Calculated properties

[HSE06 hybrid DFT] rhombohedral HgZn3Se2Te2 (No. 160): computed energy band gap = 0.47 eV